{"formula": "Mg5In2Ga", "sg": "No. 139", "xc": "r2SCAN meta-GGA", "ε2 at 3 eV excluding the intraband (Drude) term": 6.7, "ε2 at 5 eV excluding the intraband (Drude) term": 1.2}